Simulation summary

When Rb2KMnO4 [No. 44] is calculated with r²SCAN+U shifted to the HSE06 gap, the n_∞ is 1.71, the high-frequency dielectric constant is 2.94, the refractive index at 589 nm is 1.75, the double refraction at long wavelengths is 0.013, the birefringence (λ = 589 nm) is 0.013 and the Abbe value is 24. We ran r²SCAN shifted to the HSE06 gap on Tm3B5O12 [No. 53] and found that its n_∞ is 1.79, its high-frequency dielectric constant is 3.20, its refractive index at 589 nm is 1.80, its double refraction at long wavelengths is 0.035, its birefringence (λ = 589 nm) is 0.036 and its Abbe value is 82. We ran r²SCAN shifted to the HSE06 gap on ZnBeS2 [No. 8] and found that its n_∞ is 2.25, its high-frequency dielectric constant is 5.08, its refractive index at 589 nm is 2.32, its double refraction at long wavelengths is 0.037, its birefringence (λ = 589 nm) is 0.042 and its Abbe value is 27. We ran r²SCAN shifted to the HSE06 gap on CsAlF4 (caesium tetrafluoroaluminate) [No. 140] and found that its n_∞ is 1.46, its high-frequency dielectric constant is 2.12, its refractive index at 589 nm is 1.46, its double refraction at long wavelengths is 0.005, its birefringence (λ = 589 nm) is 0.005 and its Abbe value is 110. When SrMgSe2 [No. 166] is calculated with r²SCAN+rVV10 shifted to the HSE06 gap, the n_∞ is 2.34, the high-frequency dielectric constant is 5.46, the refractive index at 589 nm is 2.46, the double refraction at long wavelengths is 0.014, the birefringence (λ = 589 nm) is 0.022 and the Abbe value is 14. We ran r²SCAN shifted to the HSE06 gap on Cs2KGa3F12 [No. 166] and found that its n_∞ is 1.45, its high-frequency dielectric constant is 2.10, its refractive index at 589 nm is 1.46, its double refraction at long wavelengths is 0.011, its birefringence (λ = 589 nm) is 0.012 and its Abbe value is 97. We ran r²SCAN+rVV10 shifted to the HSE06 gap on K4SrBr6 [No. 167] and found that its n_∞ is 1.66, its high-frequency dielectric constant is 2.77, its refractive index at 589 nm is 1.69, its double refraction at long wavelengths is 0.003, its birefringence (λ = 589 nm) is 0.003 and its Abbe value is 36. When C26H16N2S2 [No. 2] is calculated with r²SCAN+rVV10 shifted to the HSE06 gap, the n_∞ is 2.21, the high-frequency dielectric constant is 4.90, the refractive index at 589 nm is 3.14, the double refraction at long wavelengths is 1.193, the birefringence (λ = 589 nm) is 3.023 and the energy at which direct absorption first reaches 1 per micrometre is 2.19 eV. We ran r²SCAN shifted to the HSE06 gap on CsIrF6 [No. 148] and found that its n_∞ is 1.64, its high-frequency dielectric constant is 2.69, its refractive index at 589 nm is 1.62, its double refraction at long wavelengths is 0.003, its birefringence (λ = 589 nm) is 0.049 and its energy at which direct absorption first reaches 1 per micrometre is 2.03 eV. We ran r²SCAN shifted to the HSE06 gap on Li3Mg2SbS6 [No. 12] and found that its n_∞ is 2.42, its high-frequency dielectric constant is 5.84, its refractive index at 589 nm is 2.68, its double refraction at long wavelengths is 0.057, its birefringence (λ = 589 nm) is 0.117 and its energy at which direct absorption first reaches 1 per micrometre is 2.27 eV. When SnSb4Te7 [No. 164] is calculated with r²SCAN+rVV10 shifted to the HSE06 gap, the n_∞ is 6.43, the high-frequency dielectric constant is 41.3, the refractive index at 589 nm is 4.60, the double refraction at long wavelengths is 0.529, the birefringence (λ = 589 nm) is 1.097 and the energy at which direct absorption first reaches 1 per micrometre is 0.56 eV. When GeSiON2 [No. 4] is calculated with r²SCAN shifted to the HSE06 gap, the n_∞ is 1.82, the high-frequency dielectric constant is 3.30, the refractive index at 589 nm is 1.84, the double refraction at long wavelengths is 0.083, the birefringence (λ = 589 nm) is 0.087 and the Abbe value is 51. When LiAgTcBr6 [No. 163] is calculated with r²SCAN+rVV10 shifted to the HSE06 gap, the n_∞ is 2.38, the high-frequency dielectric constant is 5.66, the refractive index at 589 nm is 2.77, the double refraction at long wavelengths is 0.041, the birefringence (λ = 589 nm) is 0.097 and the energy at which direct absorption first reaches 1 per micrometre is 2.29 eV. We ran r²SCAN shifted to the HSE06 gap on Cm(CO3)F [No. 189] and found that its n_∞ is 1.76, its high-frequency dielectric constant is 3.09, its refractive index at 589 nm is 1.77, its double refraction at long wavelengths is 0.079, its birefringence (λ = 589 nm) is 0.083 and its Abbe value is 70. We ran r²SCAN+rVV10 shifted to the HSE06 gap on Cs2PaI5Cl [No. 107] and found that its n_∞ is 1.84, its high-frequency dielectric constant is 3.37, its refractive index at 589 nm is 1.88, its double refraction at long wavelengths is 0.024, its birefringence (λ = 589 nm) is 0.027 and its Abbe value is 30. We ran r²SCAN+rVV10 shifted to the HSE06 gap on C13H20ClN3O2 [No. 2] and found that its n_∞ is 1.73, its high-frequency dielectric constant is 3.00, its refractive index at 589 nm is 1.78, its double refraction at long wavelengths is 0.348, its birefringence (λ = 589 nm) is 0.417 and its Abbe value is 19. When FrK2Sb [No. 225] is calculated with r²SCAN+rVV10 shifted to the HSE06 gap, the n_∞ is 2.65, the high-frequency dielectric constant is 7.02, the refractive index at 589 nm is 3.36, the energy at which direct absorption first reaches 1 per micrometre is 1.45 eV, the calculated absorption edge offset above E_g is 0.04 eV and the energy at which direct absorption first reaches 10 per micrometre is 1.94 eV. When C5H4CdN10 [No. 2] is calculated with r²SCAN+rVV10 shifted to the HSE06 gap, the n_∞ is 1.88, the high-frequency dielectric constant is 3.55, the refractive index at 589 nm is 1.94, the double refraction at long wavelengths is 0.651, the birefringence (λ = 589 nm) is 0.718 and the Abbe value is 21. We ran r²SCAN+rVV10 shifted to the HSE06 gap on RbSrBrCl2 [No. 127] and found that its n_∞ is 1.63, its high-frequency dielectric constant is 2.64, its refractive index at 589 nm is 1.65, its double refraction at long wavelengths is 0.017, its birefringence (λ = 589 nm) is 0.019 and its Abbe value is 43. When Mg30MnFeO32 [P4/mmm] is calculated with r²SCAN+U shifted to the HSE06 gap, the n_∞ is 1.74, the high-frequency dielectric constant is 3.02, the refractive index at 589 nm is 1.76, the double refraction at long wavelengths is 0.010, the birefringence (λ = 589 nm) is 0.012 and the Abbe value is 52. We ran r²SCAN+U shifted to the HSE06 gap on quadruple perovskite GdCu3Fe4O12 and found that its n_∞ is 2.82, its high-frequency dielectric constant is 7.95, its refractive index at 589 nm is 3.96, its energy at which direct absorption first reaches 1 per micrometre is 2.09 eV, its calculated absorption edge offset above E_g is 0.00 eV and its energy at which direct absorption first reaches 10 per micrometre is 2.22 eV. When double perovskite NaLaFeWO6 is calculated with r²SCAN+U shifted to the HSE06 gap, the n_∞ is 2.20, the high-frequency dielectric constant is 4.83, the refractive index at 589 nm is 2.33, the double refraction at long wavelengths is 0.108, the birefringence (λ = 589 nm) is 0.194 and the energy at which direct absorption first reaches 1 per micrometre is 2.48 eV. When Na2PbNiF6 [No. 12] is calculated with r²SCAN+U shifted to the HSE06 gap, the n_∞ is 1.58, the high-frequency dielectric constant is 2.48, the refractive index at 589 nm is 1.60, the double refraction at long wavelengths is 0.013, the birefringence (λ = 589 nm) is 0.013 and the Abbe value is 39. When CdS (cadmium monosulfide) [No. 223] is calculated with r²SCAN+rVV10 shifted to the HSE06 gap, the n_∞ is 2.10, the high-frequency dielectric constant is 4.40, the refractive index at 589 nm is 2.26, the energy at which direct absorption first reaches 1 per micrometre is 2.34 eV, the calculated absorption edge offset above E_g is 0.02 eV and the energy at which direct absorption first reaches 10 per micrometre is 3.59 eV. In experiments on CdS (P63mc), the electronic permittivity is 5.3. In experiments on CdS (greenockite, P63mc), the refractive index is 2.506 (at 589 nm, anisotropic crystal).